formula  symmetry  functional  average of the 4 shortest interatomic distances from the Li site [Å]
HgLi2SiSe3Te  Cm, monoclinic  PBEsol  2.554
Al2Li2GeO6  C2/m, monoclinic  PBEsol  2.122